Calculated properties

Hf2Se8SnZr in P2/m, No. 10, substitutional P impurity at the Se site (PSe) (site 2 of 4), 1 in 16
functional: rVV10
N(E) within ~0.4 eV of E_F: 0.313 states/eV per atom

C4Ge11Si in Pm, No. 6, neutral missing Ge atom (VGe) (site 5 of 11), 48-atom cell, from the pure elements
functional: DFT-r2SCAN
remark: doubtful
formation energy: 0.35 eV